Simulation summary

With GGA-PBEsol, we obtain for Au₃VNb₃ (space group No. 187) (remark: not the ground state) a magnetic moment per atom of 0.17 μB/atom.
Calculations on TaBi₂NaO₆ (space group No. 146) (ε_biax = -3% in the (101̄0) plane) with r²SCAN yield a V/N of 13.9 A^3/atom.
Calculations on Cd₃Mg₂Te₅ (space group No. 160) with GGA-PBEsol (remark: doubtful) yield an average electronic part of the relative permittivity of 7.380 and a zero-frequency electronic refractive index (directional average) of 2.716.
With r²SCAN+SOC, we obtain for V₂ScN (space group No. 65) an electronic DOS in a window of about ±0.2 eV centered on the Fermi energy of 0.837 states/eV per atom and a mean carrier speed at the Fermi energy of 2.571 10⁵ m/s.
Calculations on LaPtAlSi2 (space group I4mm) with PET-OMat-S (machine-learned potential) yield an elastic modulus C44 of 58.74 GPa, a ν_VRH of 0.306, a polycrystalline longitudinal elastic wave velocity vl of 4.857 km s⁻¹, a polycrystalline transverse sound velocity of 2.570 km s⁻¹ and a Debye temperature ΘD from the average sound velocity of 319.5 K.
Calculations on Ca4Ru (space group Pm-3m) with DFT-LDA yield a softest optical mode frequency at q = 0 (negative if unstable) of 43.06 1/cm.
Calculations on In₃GaAs₂Bi₂ (space group No. 25) with r²SCAN yield a V/N of 31.7 A^3/atom.
With DD-PBE0, we obtain for SrPbCl2I2 (space group P-1) a calculated energy band gap of 4.49 eV.
With r²SCAN, we obtain for Sn₂CaSr₅O₂ (space group No. 139) a V/N of 26.4 A^3/atom.
Calculations on GaSiO3 (space group P-31m) (+0.75% shear strain between [0001] and [11-20]) with GGA-PBEsol (remark: without LO-TO splitting) yield a highest Γ-point phonon frequency of 798 1/cm.
With PET-OMat-S+D3(BJ) (machine-learned potential), we obtain for InAl2P2Sb (space group Imm2) (remark: without LO-TO splitting) a highest Γ-point phonon frequency of 433 1/cm.
With HSE12+SOC, we obtain for Mg3Ti2Ru (space group P4/mmm) a calculated energy band gap of 0.00 eV.
With vdW-DF3-opt1, we obtain for BiY₆O₁₂ (space group No. 148) an electronic DOS in a window of about ±0.4 eV centered on the Fermi energy of 0.577 states/eV per atom.
With r²SCAN, we obtain for AlGaAsSb (space group No. 26) a calculated minimum vertical band gap of 0.543 eV.
Calculations on Ca₂Sr₂Rb₃CsAs₄ (space group No. 42) (under an applied pressure of 1.5 GPa) with GGA-PBEsol yield a static relative permittivity of 12.5.
With r²SCAN, we obtain for PdTi₅ (space group No. 65) (remark: without LO-TO splitting) a highest Γ-point phonon frequency of 277 1/cm.